Calculated properties

1. monoclinic Zn₂CdS₃(010) slab [#9], d_slab = 5.9 Å: DFT (r2SCAN) ionization potential (IP) 6.0 eV
2. monoclinic MnAgO₂(010) slab [#12], d_slab = 8.6 Å: TM (remark: not the ground state) ionization potential (IP) 4.1 eV